Calculated properties

When N8Nb4Ta3Zr (P3m1) is calculated with PET-OMAD-S (machine-learned potential), the atomic volume is 10.6 Å^3/atom.
When TlBiSe2 (R-3m) (+1% biaxial strain in the (0001) plane) is calculated with DFT (PBEsol), the atomic volume is 28.8 Å^3/atom.
We ran SevenNet-0 (machine-learned potential) on AlGa2InO6 (R3) (remark: without LO-TO splitting) and found that its ω_max(Γ) is 645 1/cm.
We ran DFT (PBE) on β-trisilicon tetranitride (-2.4% (0001) biaxial strain) and found that its theoretical bandgap is 3.86 eV. As measured, unstrained Si3N4 (amorphous) has a band gap of 5.0 eV (approximate value).
We ran DFT (LDA) on TiSiN2O (P21) (+1.5% biaxial strain in the (001) plane) and found that its theoretical bandgap is 2.41 eV.
When BiEuLa4Zn2 (I4/mcm) is calculated with PBE+U, the cell length a is 8.641 angstrom and the unit cell dimension c is 13.56 angstrom.
When PdCo2 (P63/mmc) is calculated with DFT (PBE), the mass per unit volume is 9.677 g/cc, the mean nearest-neighbour distance is 2.457 angstrom, the cell length a is 4.185 angstrom, the unit cell dimension c is 5.074 angstrom and the average Co-site bond length (first coordination sphere) is 2.661 angstrom.
We ran MEAM (force field) on B2 nickel monoaluminide (Pm-3m) (+1% (001) biaxial strain) (remark: without LO-TO splitting) and found that its ω_max(Γ) is 306 1/cm.
We ran DFT (PBEsol) on rock-salt HfN (Fm-3m) and found that its DOS near E_F (about ±0.2 eV) is 0.302 states/eV per atom.
When KLiTe2 (P63/mmc) is calculated with MACE-MPA-0 (machine-learned potential) (remark: without LO-TO splitting), the ω_max(Γ) is 206 1/cm.
We ran DFT (r2SCAN) on AgLiO (P4/mmm) (under 2.5 GPa) and found that its theoretical bandgap is 0.00 eV.
When CNTiZr (P4/mmm) is calculated with MACE-MPA-0 (machine-learned potential), the formation energy from the elements is -1.31 eV/atom.